DFT results

PBEsol run on (100) GeSi surface in I-4m2, no. 119, d_slab = 7.9 Å, hydrogen termination finished: surface energy relative to the bulk and H2 molecules = 0.266 J/m²
PBE+rVV10L run on (10-10) 2H-CSi surface in P63mc, no. 186, d_slab = 8.0 Å, hydrogen termination (remark: doubtful: it includes the strain energy of another functional's geometry) finished: surface energy relative to the bulk and H2 molecules = 0.151 J/m²
vdW-DF-C09 run on (0001) 4H-Ge surface in P63/mmc, no. 194, d_slab = 19.7 Å, hydrogen termination (remark: doubtful: it includes the strain energy of another functional's geometry) finished: surface energy relative to the bulk and H2 molecules = 0.332 J/m²
r2SCAN run on (001) GeSi2 surface in C2/c, no. 15, d_slab = 16.2 Å, hydrogen termination (remark: doubtful: it includes the strain energy of another functional's geometry) finished: surface energy relative to the bulk and H2 molecules = 0.160 J/m²
PET-OMAD-S (machine-learned potential) run on (110) Si surface in C2/m, no. 12, d_slab = 10.2 Å, hydrogen termination finished: surface energy relative to the bulk and H2 molecules = 0.094 J/m²
PET-OMAD-S (machine-learned potential) run on alpha-Sn in Fd-3m, (001) surface, 6.6 Å film, hydrogen-capped finished: surface energy relative to the bulk and H2 molecules = 0.639 J/m²
PBE run on SnSi2Ge3 in I-4m2, (100) surface, 6.1 Å film, hydrogen-capped finished: surface energy relative to the bulk and H2 molecules = 0.155 J/m²
PET-OMat-S (machine-learned potential) run on (0001) GeSn surface in R-3m, no. 166, d_slab = 21.2 Å, hydrogen termination finished: surface energy relative to the bulk and H2 molecules = 0.357 J/m²